Cu1 K1 S3 Zr1 in Cmcm by DFT (r2SCAN) → density 3.71 g cm⁻³, cohesion energy 4.70 eV atom⁻¹
Al2 Pr1 Si2 in P-3m1 by DFT-PBE → volume per atom 21.4 Å³ per atom
NaLuO2 in P63/mmc by hybrid DFT (HSE06) → calculated direct gap Eg^dir 5.28 eV
Nb5 Se2 in I4/mmm by r2SCAN+rVV10 → volume per atom 18.9 Å³ per atom
CrB-type ZrAl in Cmcm by DFT (r2SCAN) → formation enthalpy -0.52 eV atom⁻¹; vs experiment: formation enthalpy -0.44 eV/atom
B6 Co2 Y1 in Cmmm by DFT-PBE → volume per atom 9.0 Å³ per atom
Cs3 S3 Sb1 in R3c by a learned potential, on a structure that the potential relaxed and DFT didn't → V_MLIP (MLIP-relaxed geometry, not DFT-relaxed) 37.41 Å³ per atom, E_f (MLIP energy and geometry, not DFT-relaxed) -1.152 eV atom⁻¹, ML-potential decomposition energy (negative if stable, structure relaxed by the potential and not by DFT) 17 meV/atom
Ba1 Sb1 Sr1 in I4/mmm by r2SCAN+rVV10 → magnetic moment 0.00 Bohr magnetons per atom
Ba1 Li1 P7 in P2_13 by r2SCANh → magnetic moment 0.00 Bohr magnetons per atom
Br1 F10 I2 K3 in Cmmm by DFT-PBE → formation enthalpy -1.88 eV atom⁻¹
Ge1 P2 in C2/m by DFT (r2SCAN) → formation enthalpy -0.02 eV atom⁻¹
BeB2O3F2 in R3 by DFT (r2SCAN) → formation enthalpy -2.82 eV atom⁻¹